orthorhombic YNi2Al3 in #63 was studied in r²SCAN, where its Im ε_inter at ħω = 0.5 eV equals 50, its Im ε_inter at ħω = 0.75 eV equals 37, its Im ε_inter at ħω = 1 eV equals 24, its Im ε_inter at ħω = 1.25 eV equals 23, its Im ε_inter at ħω = 1.5 eV equals 22 and its Im ε_inter at ħω = 2 eV equals 14.
Within r²SCAN, C15 TiFe2 in #227 is found to have an Im ε_inter at ħω = 0.5 eV of 27, an Im ε_inter at ħω = 0.75 eV of 45, an Im ε_inter at ħω = 1 eV of 39, an Im ε_inter at ħω = 1.25 eV of 39, an Im ε_inter at ħω = 1.5 eV of 37 and an Im ε_inter at ħω = 2 eV of 32.
Within r²SCAN, monoclinic Ba2Al2Ge2P in #12 is found to have an Im ε_inter at ħω = 0.5 eV of 19, an Im ε_inter at ħω = 0.75 eV of 8.5, an Im ε_inter at ħω = 1 eV of 10, an Im ε_inter at ħω = 1.25 eV of 6.2, an Im ε_inter at ħω = 1.5 eV of 7.9 and an Im ε_inter at ħω = 2 eV of 9.9.
orthorhombic Ba3AgAu3 in #44 was studied in r²SCAN, where its Im ε_inter at ħω = 0.5 eV equals 29, its Im ε_inter at ħω = 0.75 eV equals 19, its Im ε_inter at ħω = 1 eV equals 17, its Im ε_inter at ħω = 1.25 eV equals 24, its Im ε_inter at ħω = 1.5 eV equals 20 and its Im ε_inter at ħω = 2 eV equals 11.
tetragonal ZrRh4Al5 in #123 was studied in r²SCAN, where its Im ε_inter at ħω = 0.5 eV equals 51, its Im ε_inter at ħω = 0.75 eV equals 45, its Im ε_inter at ħω = 1 eV equals 36, its Im ε_inter at ħω = 1.25 eV equals 29, its Im ε_inter at ħω = 1.5 eV equals 25 and its Im ε_inter at ħω = 2 eV equals 16.
Within r2SCAN+rVV10, tetragonal YSbTe in #129 is found to have an Im ε_inter at ħω = 3 eV of 12 and an Im ε_inter at ħω = 5 eV of 13.
monoclinic V16SiC4 in #12 was studied in r²SCAN, where its Im ε_inter at ħω = 0.5 eV equals 89, its Im ε_inter at ħω = 0.75 eV equals 63, its Im ε_inter at ħω = 1 eV equals 49, its Im ε_inter at ħω = 1.25 eV equals 41, its Im ε_inter at ħω = 1.5 eV equals 35 and its Im ε_inter at ħω = 2 eV equals 27.
monoclinic Y3RuAg in #12 was studied in r²SCAN, where its Im ε_inter at ħω = 0.5 eV equals 64, its Im ε_inter at ħω = 0.75 eV equals 44, its Im ε_inter at ħω = 1 eV equals 33, its Im ε_inter at ħω = 1.25 eV equals 28, its Im ε_inter at ħω = 1.5 eV equals 25 and its Im ε_inter at ħω = 2 eV equals 17.
Within r²SCAN, monoclinic Pd2Cu5Au5 in #12 is found to have an Im ε_inter at ħω = 0.5 eV of 81, an Im ε_inter at ħω = 0.75 eV of 41, an Im ε_inter at ħω = 1 eV of 19, an Im ε_inter at ħω = 1.25 eV of 15, an Im ε_inter at ħω = 1.5 eV of 14 and an Im ε_inter at ħω = 2 eV of 12.
Within r²SCAN, tetragonal V5Mo4Zn in #123 is found to have an Im ε_inter at ħω = 0.5 eV of 134, an Im ε_inter at ħω = 0.75 eV of 78, an Im ε_inter at ħω = 1 eV of 57, an Im ε_inter at ħω = 1.25 eV of 44, an Im ε_inter at ħω = 1.5 eV of 36 and an Im ε_inter at ħω = 2 eV of 27.
tetragonal LaAuAsF in #129 was studied in r²SCAN, where its Im ε_inter at ħω = 0.5 eV equals 5.0, its Im ε_inter at ħω = 0.75 eV equals 3.8, its Im ε_inter at ħω = 1 eV equals 3.0, its Im ε_inter at ħω = 1.25 eV equals 2.5, its Im ε_inter at ħω = 1.5 eV equals 2.1 and its Im ε_inter at ħω = 2 eV equals 12.
ScHfNi2Al4 in Amm2 was studied in r²SCAN, where its Im ε_inter at ħω = 3 eV equals 12 and its Im ε_inter at ħω = 5 eV equals 11.
Within r²SCAN, tetragonal Sc3Rh4Ge in #123 is found to have an Im ε_inter at ħω = 3 eV of 11 and an Im ε_inter at ħω = 5 eV of 16.
Within r²SCAN, rhombohedral ScAg6Zn8 in #148 is found to have an Im ε_inter at ħω = 3 eV of 10 and an Im ε_inter at ħω = 5 eV of 3.5.
monoclinic Ag6Au3In2 in #12 was studied in r²SCAN, where its Im ε_inter at ħω = 3 eV equals 5.9 and its Im ε_inter at ħω = 5 eV equals 3.6.
hexagonal Sc4C2TeSe in #187 was studied in r²SCAN, where its Im ε_inter at ħω = 3 eV equals 7.4 and its Im ε_inter at ħω = 5 eV equals 8.9.
Within r²SCAN, cubic Ti6Pd7Al16 in #225 is found to have an Im ε_inter at ħω = 0.5 eV of 43, an Im ε_inter at ħω = 0.75 eV of 31, an Im ε_inter at ħω = 1 eV of 33, an Im ε_inter at ħω = 1.25 eV of 29, an Im ε_inter at ħω = 1.5 eV of 27 and an Im ε_inter at ħω = 2 eV of 25.
tetragonal Hf2AgIn3 in #123 was studied in r²SCAN, where its Im ε_inter at ħω = 3 eV equals 21 and its Im ε_inter at ħω = 5 eV equals 7.8.
BaSrCuSi3 in Fmmm was studied in r²SCAN, where its Im ε_inter at ħω = 0.5 eV equals 12, its Im ε_inter at ħω = 0.75 eV equals 13, its Im ε_inter at ħω = 1 eV equals 22, its Im ε_inter at ħω = 1.25 eV equals 12, its Im ε_inter at ħω = 1.5 eV equals 13 and its Im ε_inter at ħω = 2 eV equals 9.8.
Within r²SCAN, orthorhombic BaNiGa3 in #63 is found to have an Im ε_inter at ħω = 0.5 eV of 92, an Im ε_inter at ħω = 0.75 eV of 56, an Im ε_inter at ħω = 1 eV of 38, an Im ε_inter at ħω = 1.25 eV of 28, an Im ε_inter at ħω = 1.5 eV of 25 and an Im ε_inter at ħω = 2 eV of 13.
trigonal Au2Zn3 in #164 was studied in r²SCAN, where its Im ε_inter at ħω = 0.5 eV equals 24, its Im ε_inter at ħω = 0.75 eV equals 27, its Im ε_inter at ħω = 1 eV equals 23, its Im ε_inter at ħω = 1.25 eV equals 13, its Im ε_inter at ħω = 1.5 eV equals 10 and its Im ε_inter at ħω = 2 eV equals 18.
Within r²SCAN, tetragonal La2Zn4InAl3 in #115 is found to have an Im ε_inter at ħω = 3 eV of 17 and an Im ε_inter at ħω = 5 eV of 8.3.
Within r²SCAN, hexagonal Ni6BP2 in #189 is found to have an Im ε_inter at ħω = 0.5 eV of 8.9, an Im ε_inter at ħω = 0.75 eV of 27, an Im ε_inter at ħω = 1 eV of 32, an Im ε_inter at ħω = 1.25 eV of 33, an Im ε_inter at ħω = 1.5 eV of 26 and an Im ε_inter at ħω = 2 eV of 23.
Within r2SCAN+U, tetragonal CaCuMg6O8 in #123 is found to have an Im ε_inter at ħω = 0.5 eV of 0.12, an Im ε_inter at ħω = 0.75 eV of 0.98, an Im ε_inter at ħω = 1 eV of 0.93, an Im ε_inter at ħω = 1.25 eV of 0.95, an Im ε_inter at ħω = 1.5 eV of 1.2 and an Im ε_inter at ħω = 2 eV of 0.23.
tetragonal Ir2CuB2 in #139 was studied in r²SCAN, where its Im ε_inter at ħω = 3 eV equals 18 and its Im ε_inter at ħω = 5 eV equals 9.5.
Within r²SCAN, monoclinic Ca3Pd7As4 in #12 is found to have an Im ε_inter at ħω = 3 eV of 11 and an Im ε_inter at ħω = 5 eV of 5.6.
Within r²SCAN, monoclinic Mg7Al3 in #12 is found to have an Im ε_inter at ħω = 3 eV of 4.9 and an Im ε_inter at ħω = 5 eV of 0.90.
tetragonal LaRh2Ge2 in #129 was studied in r²SCAN, where its Im ε_inter at ħω = 0.5 eV equals 56, its Im ε_inter at ħω = 0.75 eV equals 51, its Im ε_inter at ħω = 1 eV equals 47, its Im ε_inter at ħω = 1.25 eV equals 29, its Im ε_inter at ħω = 1.5 eV equals 17 and its Im ε_inter at ħω = 2 eV equals 12.
cubic Cu3Si in #223 was studied in r²SCAN, where its Im ε_inter at ħω = 0.5 eV equals 29, its Im ε_inter at ħω = 0.75 eV equals 20, its Im ε_inter at ħω = 1 eV equals 13, its Im ε_inter at ħω = 1.25 eV equals 14, its Im ε_inter at ħω = 1.5 eV equals 32 and its Im ε_inter at ħω = 2 eV equals 41.
Within r²SCAN, Ni8ZnSi2 in C2/m is found to have an Im ε_inter at ħω = 0.5 eV of 88, an Im ε_inter at ħω = 0.75 eV of 53, an Im ε_inter at ħω = 1 eV of 38, an Im ε_inter at ħω = 1.25 eV of 30, an Im ε_inter at ħω = 1.5 eV of 24 and an Im ε_inter at ħω = 2 eV of 16.
tetragonal Ti4CuZn5 in #123 was studied in r²SCAN, where its Im ε_inter at ħω = 0.5 eV equals 53, its Im ε_inter at ħω = 0.75 eV equals 36, its Im ε_inter at ħω = 1 eV equals 25, its Im ε_inter at ħω = 1.25 eV equals 21, its Im ε_inter at ħω = 1.5 eV equals 20 and its Im ε_inter at ħω = 2 eV equals 16.
Within r²SCAN, BaPd3Zn9 in C2/m is found to have an Im ε_inter at ħω = 3 eV of 9.4 and an Im ε_inter at ħω = 5 eV of 5.4.